LaPt5Si2 (Immm)
functional: DFT-r2SCAN
electronic density of states N(E<sub>F</sub>) with SO coupling: 0.43 per eV per atom
atomization energy per atom with SOC: 5.81 eV atom⁻¹

HfPd<sub>4</sub>Zn<sub>2</sub>Ga (No. 123)
functional: DFT-r2SCAN
electronic density of states N(E<sub>F</sub>) with SO coupling: 0.45 per eV per atom

TiNb2Sb (Ama2)
functional: DFT-r2SCAN
electronic density of states N(E<sub>F</sub>) with SO coupling: 1.17 per eV per atom

Mg<sub>4</sub>Pt<sub>2</sub>Ag<sub>3</sub> (No. 12)
functional: DFT-r2SCAN
electronic density of states N(E<sub>F</sub>) with SO coupling: 0.32 per eV per atom

ZrTe<sub>3</sub> (No. 63)
functional: r2SCAN+rVV10
electronic density of states N(E<sub>F</sub>) with SO coupling: 0.29 per eV per atom

Mg<sub>2</sub>In<sub>3</sub>Bi<sub>2</sub> (No. 12)
functional: r2SCAN+rVV10
electronic density of states N(E<sub>F</sub>) with SO coupling: 0.34 per eV per atom

Hf3Zr3FeGa2 (P-62m)
functional: DFT-r2SCAN
electronic density of states N(E<sub>F</sub>) with SO coupling: 0.94 per eV per atom

Y5AuSb2 (Pnma)
functional: r2SCAN+rVV10
electronic density of states N(E<sub>F</sub>) with SO coupling: 0.76 per eV per atom

Ta2AuAl (Pmmm)
functional: DFT-r2SCAN
electronic density of states N(E<sub>F</sub>) with SO coupling: 0.48 per eV per atom

La6PaO12 (R-3)
functional: DFT-r2SCAN
electronic density of states N(E<sub>F</sub>) with SO coupling: 0.61 per eV per atom

LaRh<sub>4</sub>Bi (No. 216)
functional: DFT-r2SCAN
electronic density of states N(E<sub>F</sub>) with SO coupling: 0.61 per eV per atom

HfCuZn (No. 189)
functional: DFT-r2SCAN
electronic density of states N(E<sub>F</sub>) with SO coupling: 0.50 per eV per atom
atomization energy per atom with SOC: 4.05 eV atom⁻¹

Mg<sub>3</sub>Ni<sub>2</sub>Sn (No. 227)
functional: DFT-r2SCAN
electronic density of states N(E<sub>F</sub>) with SO coupling: 0.49 per eV per atom

Ir<sub>3</sub>Zn<sub>5</sub> (No. 139)
functional: DFT-r2SCAN
electronic density of states N(E<sub>F</sub>) with SO coupling: 0.26 per eV per atom
atomization energy per atom with SOC: 3.52 eV atom⁻¹

InGa<sub>5</sub>Sn (No. 123)
functional: DFT-r2SCAN
electronic density of states N(E<sub>F</sub>) with SO coupling: 0.41 per eV per atom

Ru<sub>5</sub>Ir<sub>3</sub> (No. 65)
functional: DFT-r2SCAN
electronic density of states N(E<sub>F</sub>) with SO coupling: 0.87 per eV per atom
atomization energy per atom with SOC: 6.22 eV atom⁻¹